DFT results

According to PET-MAD-S 1.6 (machine-learned potential), rock-salt cadmium sulfide (+3.6% equibiaxial strain in (111), other strain components zero) has an energy relative to the unstrained cell of 27.80 meV/atom and a mean in-plane stress, positive in tension of 5.647 GPa.